formula  system  functional  breaking C-H bond distance at the TS [Å]  ν$_{imag}$ of the transition state (magnitude, slab frozen) [1/cm]  q$_{Bader}$(ads) at the TS [e]  zero-point energy contribution to the forward activation barrier [eV]
the reaction cyclo[CCCH2CH2CH(O)CCH2CH]* → cyclo[CCCH2CH2CH(O)CCHCH]* + H* on Ir(100)  -  rev-vdW-DF2  1.64  819  -0.91  -0.17
the reaction Ni(EtCp)2* → Ni(cyclo[C(CHCH3)CHCHCHCH])(EtCp)* + H* on Al/Ni-terminated NiAl(110) precovered with 4.9 C2H5 per nm²  1.64 nm² cell  rev-vdW-DF2  1.77  659  0.05  -0.20
the reaction CH3OH* → CH2OH* + H* on Rh(111) precovered with 1.3 acac per nm²  1.57 nm² cell, acac: acetylacetonate  rev-vdW-DF2  1.50  860  0.07  -0.15
chd* → cyclo[CH$_{2}$CHCHCHCHCH]* + H* on Mo(110) at a PF$_{3}$ precoverage of 3.6 nm⁻²  1.12 nm² cell, chd: 1,3-cyclohexadiene  rev-vdW-DF2  1.48  813  -0.74  -0.11
decomposition of surface-bound (CH3)2NNH2 to surface-bound CH3N(CH2)NH2 and H on Ru(0001) with 5.9 coadsorbed Cl atoms per nm²  lateral cell area: 1.02 nm²  rev-vdW-DF2  1.46  859  0.17  -0.13